Calculated properties

trigonal Li2FeP2Se6 (P312, trigonal) (same cell size and shape as Li2FeP2S6) was studied in GGA-PBEsol (remark: doubtful), where its mean distance to the nearest neighbour equals 2.285 Å and its mean distance from the Se site to its first shell of neighbours equals 2.199 Å.

orthorhombic Lu2RhCoC2 (Pmmm, orthorhombic) was studied in GGA-PBEsol, where its volume equals 14.4 Å³ per atom.

Within GGA-PBEsol, tetragonal Mo9PtRuCu (P4mm, tetragonal) is found to have a calculated band gap of 0.00 eV.

tetragonal ordered In0.2Ga0.4Al0.4As (I-4m2, tetragonal) ((001) plane strained biaxially by +2%) was studied in SevenNet-l3i5 (machine-learned potential), where its energy relative to the unstrained cell equals 5.198 meV/atom and its mean in-plane stress, positive in tension equals 1.659 GPa.

Within GGA-PBEsol, tetragonal Ba3SnTi2O9 (P4/mmm, tetragonal) is found to have a calculated band gap of 1.74 eV.

tetragonal ordered Sc0.5In0.5N (P4/nmm, tetragonal) was studied in PET-MAD-S 1.6 (machine-learned potential), where its elastic constant C44 equals 138.2 GPa, its Poisson's ratio (Hill average) equals 0.237, its longitudinal speed of sound in a polycrystal equals 7.373 km/s, its transverse speed of sound in a polycrystal equals 4.328 km/s and its elastic Debye temperature equals 624.9 K.

orthorhombic TbFe4Si2 (Pmn2_1, orthorhombic) was studied in GGA-PBE, where its volume equals 13.6 Å³ per atom.

Within r²SCAN, SiO2 (Cmcm) (+1% biaxial strain in the (100) plane) (remark: doubtful) is found to have a hole mass (harmonic mean over directions) of 1.814 m_e.

trigonal Mn2CuSSe2 (P3m1, trigonal) was studied in DFT-LDA, where its magnetic moment equals 1.32 μB per atom.

Within PBE+D3(BJ), trigonal InAl2N3 (P-3m1, trigonal) is found to have a lattice constant a of 3.495 Å, a lattice constant c of 13.30 Å, a density of 4.974 g/cm³ and a mean distance to the nearest neighbour of 1.994 Å.

A sheet of Mo2SeS3 (-1.2% uniaxial strain along a shortest lattice vector) was studied in GGA-PBEsol, where its electron effective mass equals 0.60 electron masses.

Within HSE, Sc2Ge2Se5 (P-3m1) is found to have a calculated band gap of 1.20 eV.

Within rev-vdW-DF2, orthorhombic AuGaH4 (Cmmm, orthorhombic) (same cell size and shape as AuInH4) is found to have a calculated band gap of 0.73 eV.

Within PET-MAD-S 1.6 (machine-learned potential), hexagonal BaPtIn (P-6m2, hexagonal) is found to have an elastic constant C44 of 19.50 GPa and a Poisson's ratio (Hill average) of 0.397.

Within r²SCAN, trigonal YIn5N6 (P-3m1, trigonal) is found to have a volume of 13.0 Å³ per atom.

Within PBE+D3(BJ), sphalerite zinc selenide is found to have a calculated smallest direct gap of 1.245 eV. Experiment gives it a band gap of 2.7 eV (bulk).